First-principles data

the ligand substitution reaction [Fe(H2O)6]³⁺ + C6H15NO3 → [Fe(C6H15NO3)(H2O)5]³⁺ + H2O in water (ligand, in any protonation state: triethanolamine) was studied in ωB97M-V/SMD//B3LYP-D4 with 12 explicit outer waters (remark: this method missed its lab check; the method's mean absolute error on like measurements is 2.5 log units), where its log10 of the binding constant at 25 °C equals 8.2 and its standard Gibbs energy of reaction at 25 °C equals -46.7 kJ/mol.
aqueous complex formation ([Fe(C5H7O2)(H2O)4]^2+ + C5H7O2^- = [Fe(C5H7O2)2(H2O)2]^+ + 2 H2O) (ligand, in any protonation state: acetylacetonate) was studied in ωB97M-V/SMD//B3LYP-D4 with no outer waters (remark: this method missed its lab check; the method's mean absolute error on like measurements is 9.3 log units), where its log10 of the binding constant at 25 °C equals 21.8 and its standard Gibbs energy of reaction at 25 °C equals -124.3 kJ/mol.